r2SCAN meta-GGA predicts that sodium lanthanum titanate (NaLaTi2O6) (No. 123) has a lattice constant a of 3.866 Å, a lattice constant c of 7.827 Å, a density of 5.019 g/cm³, a mean distance to the nearest neighbour of 2.084 Å, a shortest distance from Na to its first shell of neighbours of 2.734 Å and a longest distance from Na to its first shell of neighbours of 2.842 Å.

DFT (PBEsol) predicts that CrCoI4 (No. 65) (2 GPa) has a lattice constant a of 8.802 Å, a lattice constant b of 9.058 Å, a lattice constant c of 4.007 Å, a density of 6.430 g/cm³, a mean distance to the nearest neighbour of 2.670 Å and a mean distance from the I site to its 3 nearest neighbours of 2.681 Å.

DFT (PBE) gives Ni4Ag3In3 (No. 10) (+1.5% isotropic strain within the (100) plane) a lattice constant a of 5.250 Å, a lattice constant b of 4.463 Å, a lattice constant c of 7.551 Å, a density of 8.473 g/cm³, a mean distance to the nearest neighbour of 2.606 Å and a shortest distance from Ni to its first shell of neighbours of 2.571 Å.

DFT (PBE) gives SrTm2Fe6As6 (No. 71) a lattice constant a of 3.983 Å, a lattice constant b of 10.16 Å and a lattice constant c of 11.98 Å.

DFT (PBEsol) predicts that MgGeCSe (No. 160) has a lattice constant a of 3.737 Å, a lattice constant c of 19.25 Å, a density of 4.022 g/cm³ and a mean distance to the nearest neighbour of 2.088 Å.

r2SCAN meta-GGA predicts that cubic AlBiO3 has a lattice constant a of 3.757 Å, a density of 8.890 g/cm³, a mean distance to the nearest neighbour of 2.034 Å, a shortest distance from Al to its first shell of neighbours of 1.879 Å and a longest distance from Al to its first shell of neighbours of 1.879 Å. When AlBiO3 (perovskite, R3c) is measured, the density is 8.201 g/cm³ (from unit-cell volume).

DFT (PBE) gives Ca2Ag3Ga3 (No. 6) (+1.5% isotropic strain within the (010) plane) a lattice constant a of 6.028 Å, a lattice constant b of 4.433 Å, a lattice constant c of 7.212 Å, a density of 5.806 g/cm³, a mean distance to the nearest neighbour of 2.884 Å and a shortest distance from Ca to its first shell of neighbours of 3.185 Å.

DFT (PBEsol) gives Mn6In2CN (No. 123) a lattice constant a of 3.839 Å, a lattice constant c of 7.682 Å, a density of 8.583 g/cm³, a mean distance to the nearest neighbour of 2.069 Å, a shortest distance from C to its first shell of neighbours of 1.920 Å and a longest distance from C to its first shell of neighbours of 1.945 Å.

DFT (PBEsol) predicts that tetragonal perovskite SrTaNO2 (-1.2% isotropic strain within the (001) plane) has a lattice constant a of 5.528 Å, a lattice constant c of 8.249 Å, a density of 8.290 g/cm³, a mean distance to the nearest neighbour of 2.126 Å, a shortest distance from Ta to its first shell of neighbours of 2.003 Å and a longest distance from Ta to its first shell of neighbours of 2.062 Å. Experimentally, unstrained SrTaNO2 (tetragonal perovskite, I4/mcm) has a = 5.703 Å (powder, X-ray Rietveld refinement).

DFT (PBE) gives NaLiAs2F12 (R-3m) (at 3 GPa) a lattice constant a of 5.373 Å, a lattice constant c of 27.36 Å, a density of 2.969 g/cm³, a mean distance to the nearest neighbour of 1.802 Å, a shortest distance from F to its first shell of neighbours of 1.759 Å and a longest distance from F to its first shell of neighbours of 1.762 Å.

DFT (PBEsol) gives Mg5HgSTe2Se3 (Cm) (-1.2% biaxial strain in the (100) plane) a lattice constant a of 16.02 Å, a lattice constant b of 4.263 Å, a lattice constant c of 10.10 Å, a density of 4.212 g/cm³, a mean distance to the nearest neighbour of 2.576 Å and a shortest distance from S to its first shell of neighbours of 2.493 Å.

r2SCAN meta-GGA predicts that MgNiFe4O8 (R3m) (-2.4% biaxial strain in the (0001) plane) (remark: not the ground state) has a lattice constant a of 5.828 Å, a lattice constant c of 14.82 Å, a density of 4.963 g/cm³, a mean distance to the nearest neighbour of 1.937 Å, a shortest distance from O to its first shell of neighbours of 1.891 Å and a longest distance from O to its first shell of neighbours of 2.063 Å.

r2SCAN meta-GGA gives CdHg2Zn2S5 (No. 44) (+1.5% isotropic strain within the (010) plane) a lattice constant a of 4.062 Å, a lattice constant b of 20.09 Å, a lattice constant c of 5.759 Å, a density of 5.688 g/cm³, a mean distance to the nearest neighbour of 2.425 Å and a shortest distance from Hg to its first shell of neighbours of 2.564 Å.

DFT (PBE) gives gallium arsenide (GaAs) (4 GPa) a lattice constant a of 5.641 Å, a density of 5.352 g/cm³ and a mean distance to the nearest neighbour of 2.443 Å. In the lab, GaAs (F-43m) at ambient pressure shows a density of 5.32 g/cm³ (semi-insulating). In the lab, GaAs (zincblende, F-43m) at ambient pressure shows a = 5.653 Å (300 K).

DFT (PBE) gives LaScAl2O6 (No. 123) a lattice constant a of 3.732 Å, a lattice constant c of 7.454 Å, a density of 5.339 g/cm³, a mean distance to the nearest neighbour of 2.001 Å, a shortest distance from Sc to its first shell of neighbours of 2.579 Å and a longest distance from Sc to its first shell of neighbours of 2.639 Å.

DFT (PBEsol) predicts that MgScGaO4 (R3m) (+0.8% biaxial strain in the (0001) plane) has a lattice constant a of 3.326 Å, a lattice constant c of 24.85 Å, a density of 4.248 g/cm³, a mean distance to the nearest neighbour of 1.976 Å, a shortest distance from Ga to its first shell of neighbours of 1.919 Å and a longest distance from Ga to its first shell of neighbours of 1.962 Å.

PBE+D3(BJ) gives HfSnSe3Te (No. 8) (+2% isotropic strain within the (100) plane) a lattice constant a of 14.04 Å, a lattice constant b of 3.816 Å, a lattice constant c of 7.033 Å, a density of 6.713 g/cm³, a mean distance to the nearest neighbour of 2.734 Å and a shortest distance from Hf to its first shell of neighbours of 2.664 Å.

DFT (PBEsol) gives InBSb2 (No. 160) a lattice constant a of 4.080 Å, a lattice constant c of 21.28 Å, a density of 5.993 g/cm³ and a mean distance to the nearest neighbour of 2.426 Å.

DFT (PBEsol) predicts that InAlSb2 (No. 156) (-1% isotropic strain within the (0001) plane) has a lattice constant a of 4.427 Å, a lattice constant c of 22.02 Å, a density of 5.138 g/cm³, a mean distance to the nearest neighbour of 2.697 Å, a shortest distance from Al to its first shell of neighbours of 2.651 Å and a longest distance from Al to its first shell of neighbours of 2.692 Å.

DFT (PBE) gives SnSi7C8 (P3m1) a lattice constant a of 3.156 Å, a lattice constant c of 20.75 Å, a density of 3.818 g/cm³, a mean distance to the nearest neighbour of 1.905 Å, a shortest distance from C to its first shell of neighbours of 1.849 Å and a longest distance from C to its first shell of neighbours of 2.054 Å.

DFT (PBE) gives Ba3MnSb3 (No. 64) a lattice constant a of 21.20 Å, a lattice constant b of 7.233 Å and a lattice constant c of 14.23 Å.

DFT (PBE) predicts that FeNiGe2 (Pmc21) (-2.25% biaxial strain in the (001) plane) has a lattice constant a of 3.200 Å, a lattice constant b of 5.897 Å, a lattice constant c of 5.660 Å, a density of 8.078 g/cm³, a mean distance to the nearest neighbour of 2.358 Å and a shortest distance from Ge to its first shell of neighbours of 2.353 Å.

DFT (PBEsol) gives LiAgTa2O6 (No. 155) (-1.5% isotropic strain within the (0001) plane) a lattice constant a of 5.269 Å, a lattice constant c of 13.98 Å, a density of 8.487 g/cm³, a mean distance to the nearest neighbour of 2.012 Å, a shortest distance from Ag to its first shell of neighbours of 2.239 Å and a longest distance from Ag to its first shell of neighbours of 2.239 Å.

DFT (PBE) gives ZrTiSi2 (No. 31) (-1.5% uniaxial strain parallel to [100]) a lattice constant a of 3.671 Å, a lattice constant b of 6.818 Å, a lattice constant c of 5.196 Å, a density of 4.987 g/cm³, a mean distance to the nearest neighbour of 2.533 Å and a shortest distance from Ti to its first shell of neighbours of 2.578 Å.

r2SCAN meta-GGA gives Ti2NbCo8Cu (No. 25) (+2% isotropic strain within the (001) plane) a lattice constant a of 4.719 Å, a lattice constant b of 4.725 Å, a lattice constant c of 6.447 Å, a density of 8.359 g/cm³, a mean distance to the nearest neighbour of 2.415 Å and a shortest distance from Co to its first shell of neighbours of 2.302 Å.

DFT (PBEsol) gives Li2ZrMoO4 (P-6m2) (-1.5% biaxial strain in the (0001) plane) a lattice constant a of 2.889 Å, a lattice constant c of 10.59 Å, a density of 5.750 g/cm³, a mean distance to the nearest neighbour of 2.050 Å, a shortest distance from Zr to its first shell of neighbours of 2.189 Å and a longest distance from Zr to its first shell of neighbours of 2.189 Å.

DFT (PBE) predicts that Si2GeSn (No. 156) (+3% isotropic strain within the (0001) plane) has a lattice constant a of 4.236 Å, a lattice constant c of 6.735 Å, a density of 3.926 g/cm³, a mean distance to the nearest neighbour of 2.517 Å, a shortest distance from Ge to its first shell of neighbours of 2.452 Å and a longest distance from Ge to its first shell of neighbours of 2.553 Å.

DFT (PBE) gives CsLuMn2O6 (No. 187) (3 GPa) a lattice constant a of 5.512 Å, a lattice constant c of 4.821 Å, a density of 6.725 g/cm³, a mean distance to the nearest neighbour of 2.077 Å, a shortest distance from O to its first shell of neighbours of 1.900 Å and a longest distance from O to its first shell of neighbours of 1.917 Å.

DFT (PBE) predicts that Pb2ZrSnO6 (No. 160) has a lattice constant a of 5.888 Å, a lattice constant c of 14.67 Å, a density of 8.146 g/cm³ and a mean distance to the nearest neighbour of 2.139 Å.

DFT (PBE) gives YScAlN3 (No. 107) (3 GPa) a lattice constant a of 3.249 Å, a lattice constant c of 13.41 Å, a density of 4.759 g/cm³, a mean distance to the nearest neighbour of 2.065 Å, a shortest distance from Y to its first shell of neighbours of 2.274 Å and a longest distance from Y to its first shell of neighbours of 2.424 Å.

r2SCAN meta-GGA gives YScO3 (R-3c) (at 1.5 GPa) a lattice constant a of 5.635 Å, a lattice constant c of 13.54 Å, a density of 4.866 g/cm³, a mean distance to the nearest neighbour of 2.100 Å, a shortest distance from O to its first shell of neighbours of 2.080 Å and a longest distance from O to its first shell of neighbours of 2.180 Å. Measurements on YScO3 (perovskite, Pnma) at ambient pressure find a density of 4.931 g/cm³ (from unit-cell volume).

DFT (PBE) gives Pb2RuNbO6 (No. 123) (-1% isotropic strain within the (001) plane) a lattice constant a of 4.012 Å, a lattice constant c of 8.071 Å, a density of 9.002 g/cm³, a mean distance to the nearest neighbour of 2.139 Å, a shortest distance from O to its first shell of neighbours of 1.985 Å and a longest distance from O to its first shell of neighbours of 2.051 Å.